Task: estimate the CAM-B3LYP result for Hf4TiS6Se4 [P3m1, no. 156] (uniaxial strain ε = -1% along [1-100]).
Answer: calculated band gap Eg 3.38 eV

Task: estimate the DFT-HSE06 result for Ga3B2P3Sb2 [R3m, no. 160] (+1% (0001) biaxial strain, out-of-plane dimension fixed).
Answer: calculated band gap Eg 0.00 eV

Task: estimate the DFT-HSE06 result for MgIn2SnO6 [R3, no. 146] (uniaxial strain ε = -0.5% along [1-100]).
Answer: calculated band gap Eg 3.47 eV

Task: estimate the TM result for YCu4Ga2 [I4/mmm, no. 139].
Answer: calculated band gap Eg 0.00 eV

Q: What does vdW-DF3-opt1 give for CaCd3O4 [Pm-3m, no. 221]?
A: The calculated band gap Eg is 0.00 eV.

Q: What does r2SCAN+D4 give for Al3As2Sb [Imm2]?
A: The calculated band gap Eg is 1.35 eV.

Q: What does DFT-PBEsol give for ScLu3Zr2 [P-62m]?
A: The calculated band gap Eg is 0.00 eV.

Task: estimate the DFT-HSE06 result for InSb-I (uniaxial strain ε = -1.2% along [001]).
Answer: calculated band gap Eg 0.26 eV
As measured, unstrained InSb (sphalerite, F-43m) has a band gap of 0.17 eV (300 K, direct).

Q: What does DFT-HSE06 give for CuIn2AsSe2 [I-4m2, no. 119] (+3% (001) biaxial strain, out-of-plane dimension fixed)?
A: The calculated band gap Eg is 0.27 eV.

Task: estimate the MS-PBEl result for Hf2RuCu [Fm-3m, no. 225] (+1.6% uniaxial deformation along [110], cell otherwise fixed).
Answer: calculated band gap Eg 0.00 eV

Q: What does B3LYP give for MgZnSeS [P1, no. 1] ((001)-plane biaxial strain: +1.2%)?
A: The calculated band gap Eg is 3.26 eV.

Task: estimate the evGW0@PBEsol result for BaCaBiTaO6 [Cm, no. 8].
Answer: calculated band gap Eg 3.78 eV